DFT results

Within r2SCAN+rVV10//rev-vdW-DF2, the dissociation of adsorbed N2H4 into 2 adsorbed NH2 on Mo(110) with 12.5 preadsorbed NH per nm² (surface cell area 1.12 nm²) (remark: the same calculation in rev-vdW-DF2 missed its lab check on clean surfaces' barriers; the barrier may be too high, as the path starts above the reactants' lowest state) is found to have an activation barrier relative to the adsorbed reactant of 1.24 eV, an activation barrier for the back reaction starting from separately adsorbed products of 3.75 eV, a transition-state energy referenced to the vapour-phase reactant of 0.36 eV and a ΔEa,app (covered − clean), with gas-phase reference states of 1.85 eV.
the reaction SiH2N(C(CH3)(NCH(CH3)2))(CH(CH3)2)* → iPr-amd* + SiH2* on Co(0001) (iPr-amd: N,N'-diisopropylacetamidinate) was studied in RPBE//rev-vdW-DF2 (remark: the barrier may be far too high, as the path may not begin at the reactant's lowest pose; further bonds break past the saddle), where its activation barrier relative to the adsorbed reactant equals 1.62 eV.
Within optB88-vdW//rev-vdW-DF2, the reaction CCHC* → CHC* + C* on Si/Ti-terminated C54-TiSi2(131) (axes a < b < c) (remark: the same calculation in rev-vdW-DF2 missed its lab check; the barrier may be too low, as DFT didn't follow the whole path) is found to have an activation barrier relative to the adsorbed reactant of 1.47 eV.
the reaction Ti(NH3)CpCl2* → TiCpCl2* + NH3* on N/Ti-terminated TiN(100) was studied in rev-vdW-DF2 (remark: this method missed its lab check), where its activation barrier relative to the adsorbed reactant equals 0.05 eV.
Within r2SCAN+rVV10//rev-vdW-DF2, the reaction MoH2(Cp)* → MoH2* + (Cp)* on Si-terminated Mo3Si(110) (remark: the same calculation in rev-vdW-DF2 missed its lab check) is found to have an activation barrier relative to the adsorbed reactant of 2.59 eV.
Within rev-vdW-DF2, the reaction Ru(C6H6)(chd)* → Ru(cyclo[CCHCHCHCHCH])(chd)* + H* on Ru(0001) precovered with 5.0 O per nm² (1.59 nm² cell, chd: 1,3-cyclohexadiene) (remark: this method missed its lab check on clean surfaces' barriers) is found to have an activation barrier relative to the adsorbed reactant of 0.56 eV and a ΔEa,app (covered − clean), with gas-phase reference states of -0.01 eV.
Within RPBE//rev-vdW-DF2, the reaction CO* → C* + O* on N-terminated ε-TaN(10-11) is found to have an activation barrier relative to the adsorbed reactant of 0.77 eV and a transition-state energy referenced to the vapour-phase reactant of -0.45 eV.
cleavage of Al(C2H5)I* into AlI* and C2H5* on γ-TiAl(110) terminated by Al was studied in RPBE//rev-vdW-DF2, where its activation barrier relative to the adsorbed reactant equals 0.44 eV.
the reaction AlCl3* → AlCl2* + Cl* on Rh(111) was studied in r2SCAN+rVV10//rev-vdW-DF2 (remark: the same calculation in rev-vdW-DF2 missed its lab check; the slab's lower magnetic state isn't used), where its activation barrier relative to the adsorbed reactant equals 0.09 eV and its transition-state energy referenced to the vapour-phase reactant equals -2.44 eV.
the reaction Ir(acac)* → Ir(CH3C(O)CHC(CH2)O)* + H* on Si-terminated IrSi(011) (axes b < a < c) (acac: acetylacetonate) was studied in RPBE//rev-vdW-DF2, where its activation barrier relative to the adsorbed reactant equals 0.89 eV.
dissociation of adsorbed Ir(cyclo[CCH2CH2CHCHCH2CH2CH]) into Ir* and cyclo[CCH2CH2CHCHCH2CH2CH]* on Ir(111) was studied in optB88-vdW//rev-vdW-DF2 (remark: the same calculation in rev-vdW-DF2 missed its lab check; the barrier may be too low, as DFT didn't follow the whole path; a much lower path may exist; DFT didn't follow the whole path), where its activation barrier relative to the adsorbed reactant equals 1.72 eV.
Within rev-vdW-DF2, CH3N(CH2)CHC(CH2)O* decomposition to CH3NCHC(CH2)O* + CH2* on an Ni-terminated δ-Ni2Si(100) slab with axes labelled so that b < a < c (remark: this method missed its lab check) is found to have an activation barrier relative to the adsorbed reactant of 1.10 eV.
the reaction SiCl2I2* → SiClI2* + Cl* on Si-terminated tetragonal MoSi2(112) was studied in optB88-vdW//rev-vdW-DF2 (remark: the same calculation in rev-vdW-DF2 missed its lab check; an adsorbate has partly split; the path may rise further; the barrier may be far too high, as the path may not begin at the reactant's lowest pose; only an estimate, as no saddle converged), where its activation barrier relative to the adsorbed reactant equals 0.43 eV.
Within RPBE//rev-vdW-DF2, the reaction Mo((CH3)3CN)(NH)* → Mo((CH3)3CN)* + NH* on Mo/N-terminated β-Mo2N(001) (remark: the program warned about an electronic state) is found to have an activation barrier relative to the adsorbed reactant of 1.63 eV.
Within r2SCAN+rVV10//rev-vdW-DF2, CCO* dissociation to C2* + O* at the (110) surface of tungsten (remark: the same calculation in rev-vdW-DF2 missed its lab check) is found to have an activation barrier relative to the adsorbed reactant of 0.64 eV.
Within rev-vdW-DF2, hydrogen transfer from SiH3* to the Sc/Si-terminated ScSi(010) surface (c < a < b axis convention) to give SiH2* and H* (remark: this method missed its lab check) is found to have an activation barrier relative to the adsorbed reactant of 0.23 eV.
the dissociation of adsorbed COOH into adsorbed CO and OH on the Si-terminated CoSi2(111) surface was studied in rev-vdW-DF2 (remark: this method missed its lab check), where its activation barrier relative to the adsorbed reactant equals 0.73 eV.
Within RPBE//rev-vdW-DF2, the reaction Ir(CH2CHCH2)2(CH2CHCH)* → Ir(CH2CHCH2)2* + CH2CHCH* on Al/Ir-terminated IrAl(110) is found to have an activation barrier relative to the adsorbed reactant of 0.53 eV.
cyclopentadiene dehydrogenation (C5H6* → C5H5* + H*) on Co/Si-terminated CoSi(100) was studied in r2SCAN+rVV10//rev-vdW-DF2 (remark: the same calculation in rev-vdW-DF2 missed its lab check; the slab's lower magnetic state isn't used), where its activation barrier relative to the adsorbed reactant equals 0.65 eV and its transition-state energy referenced to the vapour-phase reactant equals -1.11 eV.
the reaction cyclo[C(CH2CH3)(SiCl)CHCHCHCH]* → (EtCp)* + SiCl* on Ni/Si-terminated NiSi(010) (axes b < a < c) was studied in optB88-vdW//rev-vdW-DF2 (remark: the same calculation in rev-vdW-DF2 missed its lab check), where its activation barrier relative to the adsorbed reactant equals 0.75 eV.
Within r2SCAN+rVV10//rev-vdW-DF2, the reaction Al(N(CH3)2)2Cl* → Al(N(CH3)2)Cl* + N(CH3)2* on Al-terminated RuAl(100) (remark: the same calculation in rev-vdW-DF2 missed its lab check) is found to have an activation barrier relative to the adsorbed reactant of 1.16 eV and a transition-state energy referenced to the vapour-phase reactant of -2.21 eV.
Within RPBE//rev-vdW-DF2, the reaction cyclo[C(CC)CCHCHCH]* → CCHCHCHCCC* on Al/Co-terminated CoAl(110) is found to have an activation barrier relative to the adsorbed reactant of 0.81 eV.
Within optB88-vdW//rev-vdW-DF2, Al(CH3CH(CH2)CH3)3F(ad) → Al(CH3CH(CH2)CH3)3(ad) + F(ad) on Al3Ta(110) (Al-terminated) (remark: the same calculation in rev-vdW-DF2 missed its lab check) is found to have an activation barrier relative to the adsorbed reactant of 1.01 eV.
Within optB88-vdW//rev-vdW-DF2, SiH2N(CH3)2* dissociation to N(CH3)2* and SiH2* on the Si termination of ZrSi2(021) (c < a < b setting) (remark: the same calculation in rev-vdW-DF2 missed its lab check) is found to have an activation barrier relative to the adsorbed reactant of 0.49 eV.